the gas-phase reaction SeClI → SeCl + I was studied in a collision-limit estimate on ωB97M(2)//PBE0-D3(BJ) (remark: not checked against measurements; spin-orbit coupling is treated only roughly), where its log10 of an upper bound on the high-pressure rate constant in s⁻¹ at 200 °C equals -1.9, its log10 of an upper bound on the high-pressure rate constant in s⁻¹ at 300 °C equals 1.1 and its log10 of an upper bound on the high-pressure rate constant in s⁻¹ at 400 °C equals 3.2.
the gas-phase reaction Co(MeCp)(C2H4)2 → Co(C2H4)2 + MeCp was studied in a collision-limit estimate on r²SCAN-D4//PBE0-D3(BJ) (remark: not checked against measurements), where its log10 of an upper bound on the high-pressure rate constant in s⁻¹ at 200 °C equals -10.4, its log10 of an upper bound on the high-pressure rate constant in s⁻¹ at 300 °C equals -4.9 and its log10 of an upper bound on the high-pressure rate constant in s⁻¹ at 400 °C equals -1.0.
Within a collision-limit estimate on ωB97M-V//PBE0-D3(BJ), the gas-phase reaction SF2 → SF + F (remark: not checked against measurements) is found to have a log10 of an upper bound on the high-pressure rate constant in s⁻¹ at 200 °C of -25.2, a log10 of an upper bound on the high-pressure rate constant in s⁻¹ at 300 °C of -17.9 and a log10 of an upper bound on the high-pressure rate constant in s⁻¹ at 400 °C of -12.8.
Within a collision-limit estimate on CCSD(T)//PBE0-D3(BJ), the gas-phase reaction Mo(CO)5(OH2) → Mo(CO)4(OH2) + CO (remark: not checked against measurements) is found to have a log10 of an upper bound on the high-pressure rate constant in s⁻¹ at 200 °C of 2.7, a log10 of an upper bound on the high-pressure rate constant in s⁻¹ at 300 °C of 5.3 and a log10 of an upper bound on the high-pressure rate constant in s⁻¹ at 400 °C of 7.1.
the gas-phase reaction [Al(NMe2)3]2 → 2 Al(NMe2)3 was studied in a collision-limit estimate on r²SCAN-D4//PBE0-D3(BJ) (remark: not checked against measurements), where its log10 of an upper bound on the high-pressure rate constant in s⁻¹ at 200 °C equals -1.2, its log10 of an upper bound on the high-pressure rate constant in s⁻¹ at 300 °C equals 2.4 and its log10 of an upper bound on the high-pressure rate constant in s⁻¹ at 400 °C equals 5.0.
Within a collision-limit estimate on r²SCAN-D4//PBE0-D3(BJ), the gas-phase reaction [BeCl2]2 → 2 BeCl2 (remark: not checked against measurements) is found to have a log10 of an upper bound on the high-pressure rate constant in s⁻¹ at 200 °C of 5.2, a log10 of an upper bound on the high-pressure rate constant in s⁻¹ at 300 °C of 7.2 and a log10 of an upper bound on the high-pressure rate constant in s⁻¹ at 400 °C of 8.6.
Within a collision-limit estimate on r²SCAN-D4//PBE0-D3(BJ), the gas-phase reaction HfCl3(NiPr2) → HfCl3 + NiPr2 (remark: not checked against measurements) is found to have a log10 of an upper bound on the high-pressure rate constant in s⁻¹ at 200 °C of -22.5, a log10 of an upper bound on the high-pressure rate constant in s⁻¹ at 300 °C of -15.1 and a log10 of an upper bound on the high-pressure rate constant in s⁻¹ at 400 °C of -9.9.
the gas-phase reaction Si(NMe2)3(OCH2CF3) → Si(NMe2)3 + OCH2CF3 was studied in a collision-limit estimate on PBE0-D3(BJ) (remark: not checked against measurements), where its log10 of an upper bound on the high-pressure rate constant in s⁻¹ at 200 °C equals -32.5, its log10 of an upper bound on the high-pressure rate constant in s⁻¹ at 300 °C equals -23.1 and its log10 of an upper bound on the high-pressure rate constant in s⁻¹ at 400 °C equals -16.5.
Within a collision-limit estimate on ωB97M-V//PBE0-D3(BJ), the gas-phase reaction Ge(C5Me5)2 → Ge(C5Me5) + C5Me5 (remark: not checked against measurements) is found to have a log10 of an upper bound on the high-pressure rate constant in s⁻¹ at 200 °C of -5.1, a log10 of an upper bound on the high-pressure rate constant in s⁻¹ at 300 °C of -0.4 and a log10 of an upper bound on the high-pressure rate constant in s⁻¹ at 400 °C of 3.0.
the gas-phase reaction Ga(MeCp)3 → Ga(MeCp)2 + MeCp was studied in a collision-limit estimate on CCSD(T)//PBE0-D3(BJ) (remark: not checked against measurements), where its log10 of an upper bound on the high-pressure rate constant in s⁻¹ at 200 °C equals -6.5, its log10 of an upper bound on the high-pressure rate constant in s⁻¹ at 300 °C equals -1.7 and its log10 of an upper bound on the high-pressure rate constant in s⁻¹ at 400 °C equals 1.7.
Within a collision-limit estimate on PBE0-D3(BJ), the gas-phase reaction SbMe2(NCO) → SbMe2 + NCO (remark: not checked against measurements) is found to have a log10 of an upper bound on the high-pressure rate constant in s⁻¹ at 200 °C of -19.3, a log10 of an upper bound on the high-pressure rate constant in s⁻¹ at 300 °C of -12.7 and a log10 of an upper bound on the high-pressure rate constant in s⁻¹ at 400 °C of -8.1.
Within a collision-limit estimate on PBE0-D3(BJ), the gas-phase reaction NbF4(hmds) → NbF4 + hmds (hmds: bis(trimethylsilyl)amido) (remark: not checked against measurements) is found to have a log10 of an upper bound on the high-pressure rate constant in s⁻¹ at 200 °C of -19.2, a log10 of an upper bound on the high-pressure rate constant in s⁻¹ at 300 °C of -12.1 and a log10 of an upper bound on the high-pressure rate constant in s⁻¹ at 400 °C of -7.2.
the gas-phase reaction HfBr4 → HfBr3 + Br was studied in a collision-limit estimate on CCSD(T)//PBE0-D3(BJ) (remark: not checked against measurements), where its log10 of an upper bound on the high-pressure rate constant in s⁻¹ at 200 °C equals -30.7, its log10 of an upper bound on the high-pressure rate constant in s⁻¹ at 300 °C equals -22.3 and its log10 of an upper bound on the high-pressure rate constant in s⁻¹ at 400 °C equals -16.4.
the gas-phase reaction GeMe3(SiMe3) → GeMe3 + SiMe3 was studied in a collision-limit estimate on ωB97M-V//PBE0-D3(BJ) (remark: not checked against measurements), where its log10 of an upper bound on the high-pressure rate constant in s⁻¹ at 200 °C equals -15.5, its log10 of an upper bound on the high-pressure rate constant in s⁻¹ at 300 °C equals -9.4 and its log10 of an upper bound on the high-pressure rate constant in s⁻¹ at 400 °C equals -5.1.
Within a collision-limit estimate on PBE0-D3(BJ), the gas-phase reaction Ge(NHtBu)4 → Ge(NHtBu)3 + NHtBu (remark: not checked against measurements) is found to have a log10 of an upper bound on the high-pressure rate constant in s⁻¹ at 200 °C of -12.3, a log10 of an upper bound on the high-pressure rate constant in s⁻¹ at 300 °C of -6.5 and a log10 of an upper bound on the high-pressure rate constant in s⁻¹ at 400 °C of -2.5.
the gas-phase reaction Mo(nPr)F5 → MoF5 + nPr was studied in a collision-limit estimate on ωB97M(2)//PBE0-D3(BJ) (remark: not checked against measurements), where its log10 of an upper bound on the high-pressure rate constant in s⁻¹ at 200 °C equals 8.0, its log10 of an upper bound on the high-pressure rate constant in s⁻¹ at 300 °C equals 10.1 and its log10 of an upper bound on the high-pressure rate constant in s⁻¹ at 400 °C equals 11.7.
the gas-phase reaction GeH3(NEt2) → GeH2(NEt2) + H was studied in a collision-limit estimate on ωB97M(2)//PBE0-D3(BJ) (remark: not checked against measurements), where its log10 of an upper bound on the high-pressure rate constant in s⁻¹ at 200 °C equals -20.0, its log10 of an upper bound on the high-pressure rate constant in s⁻¹ at 300 °C equals -13.6 and its log10 of an upper bound on the high-pressure rate constant in s⁻¹ at 400 °C equals -9.1.
the gas-phase reaction SnCl(NMe2)3 → Sn(NMe2)3 + Cl was studied in a collision-limit estimate on ωB97M-V//PBE0-D3(BJ) (remark: not checked against measurements), where its log10 of an upper bound on the high-pressure rate constant in s⁻¹ at 200 °C equals -24.7, its log10 of an upper bound on the high-pressure rate constant in s⁻¹ at 300 °C equals -17.4 and its log10 of an upper bound on the high-pressure rate constant in s⁻¹ at 400 °C equals -12.2.
the gas-phase reaction VCl3(OiPr) → VCl3 + OiPr was studied in a collision-limit estimate on CCSD(T)//PBE0-D3(BJ) (remark: not checked against measurements; the program warned about an electronic state), where its log10 of an upper bound on the high-pressure rate constant in s⁻¹ at 200 °C equals -20.8, its log10 of an upper bound on the high-pressure rate constant in s⁻¹ at 300 °C equals -13.8 and its log10 of an upper bound on the high-pressure rate constant in s⁻¹ at 400 °C equals -8.8.
Within a collision-limit estimate on ωB97M-V//PBE0-D3(BJ), the gas-phase reaction Ir(thd)(cod) → Ir(cod) + thd (cod: 1,5-cyclooctadiene, thd: 2,2,6,6-tetramethyl-3,5-heptanedionato) (remark: not checked against measurements) is found to have a log10 of an upper bound on the high-pressure rate constant in s⁻¹ at 200 °C of -33.1, a log10 of an upper bound on the high-pressure rate constant in s⁻¹ at 300 °C of -23.3 and a log10 of an upper bound on the high-pressure rate constant in s⁻¹ at 400 °C of -16.4.
the gas-phase reaction Al(vinyl)3 → Al(vinyl)2 + vinyl was studied in a collision-limit estimate on CCSD(T)//PBE0-D3(BJ) (remark: not checked against measurements), where its log10 of an upper bound on the high-pressure rate constant in s⁻¹ at 200 °C equals -23.2, its log10 of an upper bound on the high-pressure rate constant in s⁻¹ at 300 °C equals -15.7 and its log10 of an upper bound on the high-pressure rate constant in s⁻¹ at 400 °C equals -10.5.
the gas-phase reaction SiF(NMe2)3 → Si(NMe2)3 + F was studied in a collision-limit estimate on CCSD(T)//PBE0-D3(BJ) (remark: not checked against measurements), where its log10 of an upper bound on the high-pressure rate constant in s⁻¹ at 200 °C equals -57.3, its log10 of an upper bound on the high-pressure rate constant in s⁻¹ at 300 °C equals -44.2 and its log10 of an upper bound on the high-pressure rate constant in s⁻¹ at 400 °C equals -35.0.
the gas-phase reaction MoI5 → MoI4 + I was studied in a collision-limit estimate on PBE0-D3(BJ) (remark: not checked against measurements), where its log10 of an upper bound on the high-pressure rate constant in s⁻¹ at 200 °C equals 8.9, its log10 of an upper bound on the high-pressure rate constant in s⁻¹ at 300 °C equals 10.1 and its log10 of an upper bound on the high-pressure rate constant in s⁻¹ at 400 °C equals 11.0.
the gas-phase reaction Ge(SiH3)4 → Ge(SiH3)3 + SiH3 was studied in a collision-limit estimate on CCSD(T)//PBE0-D3(BJ) (remark: not checked against measurements), where its log10 of an upper bound on the high-pressure rate constant in s⁻¹ at 200 °C equals -12.9, its log10 of an upper bound on the high-pressure rate constant in s⁻¹ at 300 °C equals -7.3 and its log10 of an upper bound on the high-pressure rate constant in s⁻¹ at 400 °C equals -3.4.